DFT results

crystal; symmetry; system; method; result
SbGaN2; P-4m2, #115; -; r2SCAN; "density of states within about 0.2 eV of the Fermi level 0.350 states/eV per atom; mean Fermi velocity 4.425 10⁵ m/s"
Bi2Te2Se; -; sheet; r2SCAN+D3(BJ); calculated smallest direct gap 1.466 eV